La2MgGeO6 in R-3 was studied in r2SCAN shifted to the HSE06 gap, where its onset of direct absorption at 1 per μm equals 6.26 eV, its calculated onset above band gap equals 0.26 eV, its onset of direct absorption at 10 per μm equals 6.37 eV, its direct absorption at 589 nm equals 0.00 per μm and its efficiency of an ideal solar cell 0.5 μm thick by direct absorption equals 0.0 %.

B2Ca2Rh5Sb in P4/mbm, tetragonal was studied in DFT (r2SCAN), where its shear modulus equals 60.2 GPa, its Young's modulus equals 160 GPa, its Poisson ratio equals 0.33, its density equals 8.41 g/cm³, its hydrostatic bulk modulus equals 158 GPa and its universal anisotropy index equals 0.47.

CaMoO6Se in P-1, triclinic was studied in DFT (r2SCAN), where its electron mass (along b) equals 0.74 m_e and its electron mass (at 8° from [10−1]) equals 30 m_e.

Within DFT (r2SCAN), Ba8Pd4Sr in C2/m, monoclinic (remark: metallic, and in good metals electrons carry most of the heat) is found to have a bulk over shear modulus of 2.14, a longitudinal sound speed of 2.40 km/s, a transverse sound speed of 1.29 km/s, a mean sound speed of 1.44 km/s, a Debye temperature of 119 K and a minimum lattice thermal conductivity of 0.21 W/(m K).

Within DFT (r2SCAN), Cr4Ga6Se15 in Cm, monoclinic is found to have a magnetisation of 0.24 T.

Within DFT (r2SCAN), CuLaSn in P6_3/mmc, hexagonal is found to have a volume of 25 Å³/atom.

La2CoPtO6 in R-3 was studied in r2SCAN+U, where its electrons per atom (filled shells, La 5d) equals 1.1, its band centre from the valence band top (filled shells, La 5d) equals -3.55 eV, its electrons per atom (filled shells, La 4f) equals 0.2, its band centre from the valence band top (filled shells, La 4f) equals -2.63 eV, its electrons per atom (filled shells, Co 3d) equals 7.1 and its band centre from the valence band top (filled shells, Co 3d) equals -2.92 eV.

Within r2SCAN+rVV10, Ca3AuSn3Bi2 in P-62m is found to have a resistivity times mean free path along worst axis of 28.7 ×10⁻¹⁶ Ω m².

Within DFT (r2SCAN), HgLi4PdSn2 in P-4m2, tetragonal is found to have a nearest neighbours (Li–Sn) of 2.74 Å, a nearest neighbours (Pd–Sn) of 2.74 Å, a nearest neighbours (Li–Li) of 2.77 Å and a nearest neighbours (Li–Hg) of 2.89 Å.

Within DFT (r2SCAN), GaMgSb in Pnma, orthorhombic is found to have an absorption of a small sphere in water (400 to 700 nm) of 7.1 μm²/μm³ and an absorption of a small sphere in water (700 to 1350 nm) of 1.2 μm²/μm³.

Within DFT (r2SCAN), Zr4Ti2Sn3C3 in C2/c is found to have a formation energy of -0.8 eV/atom.

Sc5SiTe5 in C2/m, monoclinic was studied in r2SCAN+rVV10, where its electrons per atom (filled shells, Sc 3d) equals 1.8, its band centre from the Fermi level (filled shells, Sc 3d) equals -2.81 eV, its electrons per atom (filled shells, Si 3p) equals 3.5, its band centre from the Fermi level (filled shells, Si 3p) equals -2.08 eV, its electrons per atom (filled shells, Te 5s) equals 1.7 and its band centre from the Fermi level (filled shells, Te 5s) equals -11.90 eV.

Within DFT (r2SCAN), La3In4 in Immm is found to have a mean Bader basin volume (La) of 27.9 Å³ and a mean Bader basin volume (In) of 34.9 Å³.

Within r2SCAN+U+rVV10, Cl6Rb3Ti in P-1, triclinic is found to have an electron mass (at 10° from [1−10]) of 5.5 m_e, an electron mass (at 13° from [110]) of 11 m_e and an electron mass (at 16° from the normal to the ab plane) of 17 m_e.

AlSc4Zn3 in R-3m, rhombohedral was studied in DFT (r2SCAN), where its nearest neighbours (Sc–Zn) equals 2.84 Å and its nearest neighbours (Sc–Al) equals 2.91 Å.

AuBaIn5 in P4/mmm, tetragonal was studied in DFT (r2SCAN), where its interband ε2 (3 eV) equals 9.2 and its interband ε2 (5 eV) equals 3.7.